{"formula": "thermal ALD of CoSi2 on Si-terminated CoSi2(111) from Co(EtCp)2, then SiHCl3, then H2", "case": "doses: 10 Pa for 2 s then 100 Pa for 10 s then 100 Pa for 10 s, with 5 s purges", "xc": "a mean-field microkinetic model on rev-vdW-DF2 (worse than guessing on published processes)", "remark": "this model missed its lab check; growth from the precursor alone may be false; the model has no sink for the precursor's carbon, so any that stays limits growth; some by-products' volatility is assumed; no growth of CoSi2, with solid SiC favoured; that may be false, as this functional puts deposition too far uphill; not yet steady", "net Co growth per cycle (100 °C) [atoms/nm²]": 0.00, "net Si growth per cycle (100 °C) [atoms/nm²]": 0.00, "net Co growth per cycle (200 °C) [atoms/nm²]": 0.00, "net Si growth per cycle (200 °C) [atoms/nm²]": 0.00}
{"formula": "Co(CO)3(NO)/SiCl4/H2 thermal ALD of CoSi (dosed in that order) on Co/Si-terminated CoSi(100)", "case": "doses: 10 Pa for 2 s then 100 Pa for 10 s then 100 Pa for 10 s, with 5 s purges", "xc": "a mean-field microkinetic model on r2SCAN+rVV10//rev-vdW-DF2 (worse than guessing on published processes)", "remark": "this model missed its lab check; growth from the precursor alone may be false; the model has no sink for the precursor's carbon, so any that stays limits growth; saturation is unsure, as dense layers rebuild the surface; the slab's lower magnetic state isn't used; unlimited, CVD-like growth from an endless supply of gas, off the film's composition, with solid SiO2 favoured; the precursor alone deposits more if its residues can form a compound", "net Co growth per cycle (300 °C) [atoms/nm²]": 200, "net Si growth per cycle (300 °C) [atoms/nm²]": 1.5, "net Co growth per cycle (400 °C) [atoms/nm²]": 200, "net Si growth per cycle (400 °C) [atoms/nm²]": 1.6}
{"formula": "Co2(CO)8/H2O thermal ALD process for Co on Co(0001)", "case": "doses: 10 Pa for 2 s then 100 Pa for 10 s, with 5 s purges", "xc": "a mean-field microkinetic model on optB88-vdW//rev-vdW-DF2 (worse than guessing on published processes)", "remark": "this model missed its lab check; the model has no sink for the precursor's carbon, so any that stays limits growth; unlimited, CVD-like growth from an endless supply of gas", "net Co growth per cycle (100 °C) [atoms/nm²]": 90, "net Co growth per cycle (200 °C) [atoms/nm²]": 46000}